{"formula": "cobalt (0001) surface with a quarter of its top-layer atoms replaced by iridium", "xc": "RPBE", "remark": "the added element's arrangement is assumed", "εd − EF of surface-layer Co [eV]": -1.43, "εd − EF of surface-layer Ir [eV]": -2.10}